| compound | space group | system | method | remark | result | observed |
|---|---|---|---|---|---|---|
| Zn2Ni(BF4)2F6 | R-3 | - | r2SCAN+rVV10 | - | volume 11 Å³/atom | - |
| Mg4Zn2As2Te3 | No. 166 | - | HSE | - | calculated least direct gap 1.68 eV | - |
| scheelite gadolinium vanadate | - | - | r²SCAN | - | net moment 0.0 μB/atom | - |
| Pb2Al3O6 | No. 15 | - | r²SCAN | - | calculated band gap 0.0 eV | - |
| Hf11N15 | No. 12 | - | r²SCAN | - | volume 13 Å³/atom | - |
| MoOs3Al2 | No. 164 | - | r²SCAN | - | density 14.18 g/cm³; energy above competing phases 18 meV/atom; cohesive energy 6.54 eV/atom; states at Fermi level 0.17 per eV per atom | - |
| iron chromium sulfide | No. 12 | (30-1) surface plane | r²SCAN | - | surface energy 0.7 J/m2 | - |
| ZnBeSe2 | No. 26 | - | r2SCAN+rVV10 | - | net moment 0.0 μB/atom | - |
| Hf15TiO9N15 | No. 146 | - | r²SCAN | - | bulk modulus 223 GPa | - |
| SeO2 | I4/m | - | r²SCAN | - | electronic permittivity by r2SCAN 2.82 | - |
| Sr3As2S6 | P21/c | - | optB86b-vdW | - | energy of formation -1.3 eV/atom | - |
| molybdenum ditelluride | No. 190 | - | r2SCAN+D4 | - | density 7.15 g/cm³; energy above competing phases 17 meV/atom | MoTe2 (hexagonal, P63/mmc): density 7.7 g/cm³ (298 K) |
| Nb9As4S8 | No. 189 | (0001) surface plane | r²SCAN | on (0001), nearest to As and S | barrier to splitting gaseous H2 in r2SCAN 1.21 eV; transition-state energy for splitting H2 in r2SCAN 1.21 eV; energy of H2's fragments side by side in r2SCAN 0.37 eV | - |
| In4S3Cl3 | No. 162 | - | an optimally tuned hybrid (PBE-based) | - | tuned share of exact exchange at short range 31.7 %; spread of the Wannier function that it's tuned on 2.84 Å² | - |
| Cs2TeSe4 | No. 12 | - | r2SCAN+rVV10 | - | volume 35 Å³/atom | - |
| LiMg2AlTe4 | No. 82 | - | r²SCAN | - | energy of formation -0.9 eV/atom | - |